Calculated properties

Crystal & Symmetry & System & Method & Result & experimental value \\
\hline
InN (indium nitride) & P42/mnm, No. 136 & (001)-plane biaxial strain: -0.5% & DFT-HSE06 & lattice constant a 6.024 Å; lattice parameter c 3.552 Å; mass per unit volume 6.640 g/cc; average distance from each atom to its closest neighbor 2.125 Å; shortest In–neighbor distance in the first coordination shell 2.125 Å; maximum first-shell In–neighbour separation r_max 2.186 Å & unstrained InN (hexagonal, P63mc): density 6.88 g/cm³ (298 K) \\
MgSc2Ge2 & P4/mbm, No. 127 & - & DFT-r2SCAN & lattice constant a 6.966 Å; lattice parameter c 3.978 Å; mass per unit volume 4.463 g/cc; average distance from each atom to its closest neighbor 2.653 Å & - \\
Ti2Pt3S4Se6 & P3m1, No. 156 & under 8 GPa pressure & r2SCAN+D3(BJ) & lattice constant a 3.554 Å; lattice parameter c 24.78 Å; mass per unit volume 7.862 g/cc; average distance from each atom to its closest neighbor 2.442 Å; shortest Se–neighbor distance in the first coordination shell 2.452 Å; maximum first-shell Se–neighbour separation r_max 2.556 Å & - \\
Co4CuIn & F-43m & spins parallel & DFT-PBEsol & lattice constant a 6.683 Å; mass per unit volume 9.214 g/cc; average distance from each atom to its closest neighbor 2.492 Å & - \\
La4FeCuCo2Ge8 & Cm, No. 8 & under 2.5 GPa pressure & DFT-r2SCAN & lattice constant a 8.580 Å; lattice parameter b 8.419 Å; lattice parameter c 8.690 Å; mass per unit volume 7.500 g/cc; average distance from each atom to its closest neighbor 2.542 Å; shortest Ge–neighbor distance in the first coordination shell 2.274 Å & - \\
BeZn3Se4 & I-42m, No. 121 & - & DFT-PBEsol & lattice constant a 5.513 Å; lattice parameter c 11.00 Å; mass per unit volume 5.177 g/cc; average distance from each atom to its closest neighbor 2.314 Å & - \\
Nb3MoRu2 & P4/mmm, No. 123 & +1.5% axial strain in the [001] direction & DFT-r2SCAN & lattice constant a 3.174 Å; lattice parameter c 9.648 Å; mass per unit volume 9.854 g/cc; average distance from each atom to its closest neighbor 2.737 Å; shortest Mo–neighbor distance in the first coordination shell 2.740 Å; maximum first-shell Mo–neighbour separation r_max 2.740 Å & - \\
NbSe2Cl2 & - & two-dimensional structure, in-plane uniaxial ε = +2%, ⊥ shortest lattice translation & DFT-HSE06 & lattice constant a 6.317 Å; lattice parameter b 11.61 Å; average distance from each atom to its closest neighbor 2.463 Å; out-of-plane distance between the outermost atoms 4.312 Å; shortest Nb–neighbor distance in the first coordination shell 2.592 Å; maximum first-shell Nb–neighbour separation r_max 2.970 Å & - \\